DFT results

Sc$_{2}$MoO$_{5}$ (space group No. 14) was studied in HSE, where its calculated band gap equals 0.29 eV.
FeO$_{2}$ (space group No. 12) was studied in r2SCAN+U+rVV10, where its calculated band gap equals 1.60 eV.
Within r²SCAN, Eu$_{3}$Cu$_{2}$Se$_{4}$ (space group No. 12) is found to have a formation energy per atom of -1.54 eV/atom.
Within r2SCAN+U, CsFe$_{3}$Ti$_{3}$F$_{22}$ (space group No. 1) is found to have a cell volume per atom of 17.2 Å³ per atom.
Measurements on MoO2 (P21/c) find a formation enthalpy of -588.9 kJ/mol, or -2.035 eV/atom (298 K). monoclinic MoO2 (space group P21/c) was studied in r2SCANh, where its formation energy per atom equals -2.08 eV/atom.
HfSn2O6 (space group Cmmm) was studied in r2SCAN+rVV10, where its net spin moment equals 0.00 μB/atom.
Ag$_{2}$MnSnTe$_{4}$ (space group No. 121) was studied in r2SCAN+rVV10, where its B$_{0}$ equals 44 GPa.
Within r2SCAN+U, MnFe$_{3}$In$_{4}$O$_{12}$ (space group No. 59) is found to have a max. atomic moment of 3.86 μ_B, a μ_0M_s of 0.00 T and an energetic preference for ferromagnetism over the lowest-lying alternative ordering of -181 meV per magnetic atom.
W2MoO7 (space group P21) was studied in r²SCAN, where its net spin moment equals 0.00 μB/atom.
Experimentally, CrSBr (Pmmn) has a Curie temperature of 146.5 K (monolayer, temperature-dependent SHG). Within HSE06 fit to orders, Monte Carlo, CrSBr (space group No. 59) (transition: Curie) is found to have a T$_{C}$ from J$_{ij}$ fitted to HSE06 energies of spin configurations of 141 K.
ScAlSe3 (space group Pnma, orthorhombic) (no spin) was studied in r2SCAN+rVV10, where its mass per unit volume equals 4.25 g/cm3 and its cohesive energy of the solid equals 4.66 eV/atom.
the (0 0 1) Ni$_{9}$Ge surface (space group No. 65) was studied in r²SCAN, where its E$_{surf}$ equals 2.37 J/m².
CoCu2GeAs3 (space group C2/m) was studied in r2SCAN+rVV10, where its cell volume per atom equals 15.6 Å³ per atom.
Within r2SCAN+rVV10, the (212) surface of SrPb3OSe3 (space group P4/mmm) (remark: perhaps lowered by a distortion) is found to have an E$_{surf}$ of 0.16 J/m².
Cu5RuO4 (space group P-1) was studied in r²SCAN, where its net spin moment equals 0.03 μB/atom.
TiCu$_{3}$P$_{2}$ (space group No. 11) was studied in r2SCAN+rVV10, where its formation energy per atom equals -0.41 eV/atom.
La$_{2}$MgAl (space group No. 225) was studied in r²SCAN, where its B$_{0}$ equals 42 GPa.
Within r2SCAN+rVV10, Zr2As2Te (space group P4/nmm) is found to have a mass per unit volume of 6.83 g/cm3, an E$_{hull}$ (compound itself excluded from the hull) of 62 meV atom⁻¹, a cohesive energy of the solid of 5.22 eV/atom and an electronic density of states at the Fermi level N(E$_{F}$) of 0.43 per eV per atom.
Within r2SCAN+rVV10, Ga2TeSe2 (space group I41md) is found to have a mass per unit volume of 4.98 g/cm3, an E$_{hull}$ (compound itself excluded from the hull) of -10 meV atom⁻¹ and a cohesive energy of the solid of 3.38 eV/atom.
Within HSE, Zn4O2NF (space group Pc) is found to have a calculated min. direct gap of 2.23 eV.
CrNi$_{2}$Ga$_{2}$ (space group No. 65) was studied in r²SCAN (remark: the magnetic order is undecided), where its net spin moment equals 0.06 μB/atom.
ScHfMnCo$_{3}$ (space group No. 160) was studied in r2SCAN+rVV10, where its mass per unit volume equals 9.06 g/cm3, its E$_{hull}$ (compound itself excluded from the hull) equals 57 meV atom⁻¹, its cohesive energy of the solid equals 5.17 eV/atom and its electronic density of states at the Fermi level N(E$_{F}$) equals 0.75 per eV per atom.
Ta$_{3}$B (space group No. 167) was studied in r²SCAN, where its mass per unit volume equals 14.50 g/cm3, its E$_{hull}$ (compound itself excluded from the hull) equals 325 meV atom⁻¹, its cohesive energy of the solid equals 7.66 eV/atom and its electronic density of states at the Fermi level N(E$_{F}$) equals 0.82 per eV per atom.
Co$_{3}$ZrO$_{5}$ (space group No. 7) was studied in r2SCAN+U, where its max. atomic moment equals 2.46 μ_B and its energetic preference for ferromagnetism over the lowest-lying alternative ordering equals -55 meV per magnetic atom.